Computed values

PBEsol gives LiHg2AlSe4 (space group I-4) (+3% biaxial strain in the (110) plane, other dimensions held) (remark: doubtful) an average electronic part of the relative permittivity of 8.149 and a directionally averaged long-wavelength refractive index of 2.855. r2SCAN+D3(BJ) gives cubic Cs2NaAlF6 (space group Fm-3m, cubic) an average electronic part of the relative permittivity of 2.226, a directionally averaged long-wavelength refractive index of 1.492 and a refractive index difference ne − no of 0.000. GAM gives Ga5BN6 (space group P3m1) an average electronic part of the relative permittivity of 5.449, a directionally averaged long-wavelength refractive index of 2.334 and a refractive index difference ne − no of -0.018. PBEsol gives rhombohedral Au3TaSSe3 (space group R3m, rhombohedral) (remark: doubtful) an average electronic part of the relative permittivity of 8.381 and a directionally averaged long-wavelength refractive index of 2.895. PBEsol predicts that trigonal K2NaRhH6 (space group P-3m1, trigonal) has an average electronic part of the relative permittivity of 2.870, a directionally averaged long-wavelength refractive index of 1.694 and a refractive index difference ne − no of -0.035. r2SCAN gives rhombohedral Ba3Sc4O9 (space group R-3, rhombohedral) (+4.5% biaxial strain in the (11-20) plane) an average electronic part of the relative permittivity of 4.283 and a directionally averaged long-wavelength refractive index of 2.070. r2SCAN predicts that monoclinic KNa3C4N4 (space group Pm, monoclinic) has an average electronic part of the relative permittivity of 1.630 and a directionally averaged long-wavelength refractive index of 1.277. PBEsol gives monoclinic Ba2SrPbTe3S (space group Pm, monoclinic) an average electronic part of the relative permittivity of 7.565 and a directionally averaged long-wavelength refractive index of 2.751. r2SCAN+D3(BJ)-ATM predicts that orthorhombic ZrMo2O8 (-1.6% biaxial strain in the (001) plane) has an average electronic part of the relative permittivity of 3.504 and a directionally averaged long-wavelength refractive index of 1.872. r2SCAN gives SrCa4CdSe6 (space group C2/m) an average electronic part of the relative permittivity of 5.505 and a directionally averaged long-wavelength refractive index of 2.346. r2SCAN predicts that BaSr2As2 (space group P-3m1) has an average electronic part of the relative permittivity of 6.470 and a directionally averaged long-wavelength refractive index of 2.544. r2SCAN+D3(BJ) predicts that BaCaCdSe3 (space group Cmcm) has an average electronic part of the relative permittivity of 5.488 and a directionally averaged long-wavelength refractive index of 2.343. r2SCAN gives tetragonal ordered In0.25Al0.75Sb (space group I-42m, tetragonal) (+2% biaxial strain in the (100) plane, other dimensions held) (remark: doubtful) an average electronic part of the relative permittivity of 11.56 and a directionally averaged long-wavelength refractive index of 3.400. PBEsol predicts that Cd2SrBr6 (space group P-62m) (remark: doubtful) has an average electronic part of the relative permittivity of 5.576 and a directionally averaged long-wavelength refractive index of 2.361. PBEsol gives K2LiScI6 (space group I4/m) an average electronic part of the relative permittivity of 4.449, a directionally averaged long-wavelength refractive index of 2.109 and a refractive index difference ne − no of -0.033. PBEsol gives tetragonal CsRbMg2As2 (space group P4mm, tetragonal) (remark: doubtful) an average electronic part of the relative permittivity of 7.253 and a directionally averaged long-wavelength refractive index of 2.693.